DFT results

An interstitial Ag atom (Ag$_\text{i}$) in Al$_{3}$YN$_{4}$ in Cm, monoclinic was studied in r2SCAN meta-GGA, where its volume that one added Ag atom takes up equals 25.2 Å³ and its change of the cell's net moment with one Ag atom added equals 1 μB.